GGA-PBEsol run on CoNiAg2Cu4 (space group No. 6) finished: V/N = 12.6 Å³ per atom
HSE06@PBE run on silver(I) perrhenate (AgReO4) (space group No. 88), (001)-oriented surface, 11.3-Å-thick slab finished: ionization potential (IP) = 8.43 eV
r²SCAN+D3(BJ) run on ordered W0.5Mo0.5O2 (space group No. 8), isolated sheet, 1 ML finished: ionization potential (IP) = 6.74 eV
rev-vdW-DF2 run on CdH2O2 (space group No. 164), isolated sheet, 4-layer slab finished: ionization potential (IP) = 4.47 eV